First-principles data

1. Cu2Mo2S5 (#14): r2SCAN+rVV10 calculated energy band gap 0.33 eV
2. NiBe2 (#227): r2SCAN calculated energy band gap 0.00 eV